DFT results

Cs2Cu2Br5I [Fmm2]
functional: PET-OMat-S (machine-learned potential)
shear modulus (Hill average): 5.29 GPa
Young's modulus (Hill average): 13.64 GPa
Poisson's ratio (Hill average): 0.288
longitudinal speed of sound in a polycrystal: 2.008 km/s
transverse speed of sound in a polycrystal: 1.095 km/s
elastic Debye temperature: 111.6 K

TiNbCSi [R3m]
functional: PET-OMAD-S (machine-learned potential)
shear modulus (Hill average): 61.80 GPa
Young's modulus (Hill average): 165.6 GPa
elastic constant C11: 269.5 GPa
elastic constant C12: 112.1 GPa
elastic constant C13: 120.6 GPa
elastic constant C33: 310.0 GPa

Zn2STe [R3m]
functional: DFT (PBE)
shear modulus (Hill average): 25.82 GPa
Young's modulus (Hill average): 66.55 GPa
elastic constant C11: 90.85 GPa
elastic constant C12: 33.28 GPa
elastic constant C13: 29.96 GPa

SnSi2Ge3 [P3m1]
functional: GFN1-xTB (tight binding)
shear modulus (Hill average): 29.15 GPa
Young's modulus (Hill average): 76.68 GPa
elastic constant C11: 110.8 GPa
elastic constant C12: 50.00 GPa
elastic constant C13: 41.27 GPa
elastic constant C33: 137.0 GPa

Na3BiO4 [I-42m]
functional: DFT-LDA
shear modulus (Hill average): 12.65 GPa
Young's modulus (Hill average): 35.04 GPa
elastic constant C11: 56.00 GPa
elastic constant C12: 48.61 GPa
elastic constant C13: 47.59 GPa

Ga2BAs3 [P3m1]
functional: DFT (PBE)
shear modulus (Hill average): 48.90 GPa
Young's modulus (Hill average): 120.0 GPa
elastic constant C11: 135.1 GPa
elastic constant C12: 40.96 GPa
elastic constant C13: 33.36 GPa
elastic constant C33: 175.4 GPa

FePt9 [P-6m2]
functional: PET-OMat-S (machine-learned potential)
shear modulus (Hill average): 39.96 GPa
Young's modulus (Hill average): 113.2 GPa
elastic constant C11: 303.3 GPa
elastic constant C12: 202.5 GPa
elastic constant C13: 185.7 GPa
elastic constant C33: 296.4 GPa

Cu [Fm-3m]
functional: GFN1-xTB (tight binding)
shear modulus (Hill average): 17.83 GPa
Young's modulus (Hill average): 49.42 GPa
elastic constant C11: 86.68 GPa
elastic constant C12: 64.81 GPa
elastic constant C44: 24.75 GPa
observed: shear modulus 48.3 GPa (fcc), Young's modulus 120 GPa (hard drawn), C11 168.3 GPa (single crystal, 298 K), C12 121 GPa (single crystal, 300 K), C44 75.4 GPa (fcc)

PbNbCSn [P3m1]
functional: PET-OMat-S (machine-learned potential)
shear modulus (Hill average): 26.32 GPa
Young's modulus (Hill average): 68.71 GPa
elastic constant C11: 101.0 GPa
elastic constant C12: 59.20 GPa
elastic constant C13: 26.41 GPa
elastic constant C33: 105.6 GPa

Ti4InAlN2 [P-6m2]
functional: PET-OMAD-S (machine-learned potential)
shear modulus (Hill average): 92.82 GPa
Young's modulus (Hill average): 228.6 GPa
elastic constant C11: 260.1 GPa
elastic constant C12: 78.09 GPa
elastic constant C13: 84.68 GPa
elastic constant C33: 261.5 GPa

wurtzite CuI [P63mc]
functional: PBE+D4
shear modulus (Hill average): 14.68 GPa
Young's modulus (Hill average): 39.64 GPa
elastic constant C11: 64.18 GPa
elastic constant C12: 38.95 GPa
elastic constant C13: 27.21 GPa

Al3PAs2 [Imm2]
functional: PET-OMat-S (machine-learned potential)
shear modulus (Hill average): 41.68 GPa
Young's modulus (Hill average): 104.8 GPa